Simulation summary

Formula, Theory, "lg(k_rev/s⁻¹) at 300 °C, site-normalised, unit coverages", Reactive sticking coefficient at 300 °C (log10)
elementary step cyclo[CH(CH3)CH2CH2CH2CH2]* → cyclo[C(CH3)CH2CH2CH2CH2]* + H* on the Rh(211) surface, harmonic transition-state theory on RPBE//rev-vdW-DF2, 6.5, -12.2